monoclinic hafnia, In substituting for Hf (In_Hf), lowest formation energy configuration for each q; hybrid DFT (HSE06) (remark: not checked against measurements); defect relaxation volume in charge state -1 at E_F = E_VBM 3.5 Å^3; defect relaxation volume in charge state -1 at E_F = E_CBM 3.5 Å^3; linear strain dependence of the formation energy under in-plane biaxial tension on (001), defect charge -1, Fermi level pinned at the valence band edge -77 meV/%; strain sensitivity of the charged-state formation energy at the VBM, q = -1, uniaxial tensile stress along [100], signed per unit tensile strain -55 meV/%
cubic ruthenium aluminide in No. 221, (111) face, 4.22 × 7.30 Å² cell, 15.5 Å slab cleaved along a stepped path; DFT (r2SCAN) (remark: r2SCAN probably overstates the clean faces' magnetism); work function φ 4.59 eV
OH-terminated amorphous SiO2 (4.1 OH nm⁻²), Hf atom (bonded to 4 Cl, and to 2 O of the surface) of intact adsorbed HfCl4, θ = 0.69 nm⁻²; HSE06 ΔSCF on r2SCAN+rVV10 geometries (remark: its lab check passed, but had no case like this; one small patch, and a learned potential made the glass; the surface is metastable, as it has a lower form; its calibration, in a metal, may not carry over; less sure for a transition metal in a compound); BE(Hf 4f7/2) relative to E_vac of the surface prior to adsorption (single-line experimental calibration) 23.00 eV
gas-phase ion-pair formation e⁻ + Ti(MeCp)Br3 → TiBr3⁻ + MeCp⁺ + e⁻; B2GP-PLYP-D3(BJ)//ωB97X-D3(BJ) (remark: not checked against measurements; a ground state's spin is unsure); thermochemical threshold at 0 K 9.40 eV
Ru (0001), bare, (cyclopentadienyl)trimethoxohafnium adsorbed on a full inhibitor layer of bis(dimethylamino)dimethylsilane (bound by SiMe2(NMe2)2 → SiC6H17N2* + ½ H2; 1.9 per nm²), cell footprint 1.57 nm², gas pressure set to 10 Pa; transition-state theory on r2SCAN+rVV10 (remark: not checked against measurements; with estimated vibrations); log10 of the equilibrium site occupancy (fraction of sites) by the intact molecule at 250 °C, neglecting reactions -7.8
bare Mo(110), reaction [C5H14NSi]* + Mo(NMe2)4 → NMe2* + [C5H14NSi]Mo(NMe2)3* (Mo(NMe2)4 = tetrakis(dimethylamido)molybdenum) at a full inhibitor layer of (dimethylamino)trimethylsilane (bound by SiMe3(NMe2) → SiC5H14N* + ½ H2; 2.0 per nm²), 1.54 nm² cell; r2SCAN+rVV10 (remark: not checked against measurements; an unconfirmed saddle); saddle-point energy relative to the isolated reactants 1.18 eV; E_a from the adsorbed state 1.81 eV
a-InGaZnO4 at a low density of 5.24 g/cm³, Zn atom (bonded to 4 O at 1.95 to 2.10 Å), melt-quench model no. 5, without defects; r2SCAN with semicore states (remark: such values missed their lab check; a learned potential made the glass); ⁶⁷Zn quadrupole coupling constant (C_Q) 18.2 MHz
graphene-supported Mo_5 cluster, putative global minimum, unreacted with the surface; DFT-PBEsol (remark: the same calculation in r2SCAN+rVV10 missed its lab check; the program warned about an electronic state); energy per atom to break the cluster up completely into isolated adatoms on the surface 3.57 eV; single-atom removal energy, referenced to an isolated adatom on the surface 4.51 eV; energy per atom above the bulk-metal reference 3.14 eV; per-atom atomization energy of the supported cluster, to free atoms and the bare surface 3.98 eV; energy cost of dividing into two surface-bound clusters with 3 and 2 atoms 4.80 eV
the aqueous cleavage of the Si-N bond of Si(CH3)(NH2)2-NHSiH3 (a cluster model of SiCN) by acid hydrolysis with H3O⁺, 3 further explicit waters, etchant at 1 mol/L, associative path; r2SCAN-D4/SMD//B3LYP-D4 (remark: this method missed its lab check; probably overstates the barrier, as another protonated group would leave first; ωB97M-V's Si-N barriers are far below those from measured etch rates); ΔG‡ at 25 °C (maximum rise in G from the reactants or any prior on- or off-path minimum) 60.7 kJ/mol; log10 of the Eyring rate constant per bond (s⁻¹) at 25 °C and 1 M etchant 2.2
monoclinic zirconium dioxide, Cu substituting for Zr (Cu_Zr), charge 0, spin 1/2, about C1 symmetry, nucleus: Zr with 7 O at 2.08 to 2.18 Å, 2.08 Å from the atom with the most spin; r2SCAN on HSE06 geometries (remark: not checked against measurements); quadrupole interaction constant eQV_zz/h for zirconium-91 -39.8 MHz
gaseous TeBr3⁺, cation of: tellurium tribromide; ωB97M-V//ωB97X-D3(BJ); multiplicity of the electronic ground state 1
(111)-oriented aluminum with 4.8 × 10¹⁴ chlorine atoms/cm² added to its bare surface, recoil ejection of Cl from the surface, outermost Cl atom with 1 Cl-Al bond to the surface, recoil along the outward surface normal, 0.83 nm² cell, 0 K; PBEsol on r2SCAN geometries (remark: the same calculation in r2SCAN missed its lab check on differences between elements' cohesive energies); energy to remove a neutral Cl atom to infinity without relaxation 5.18 eV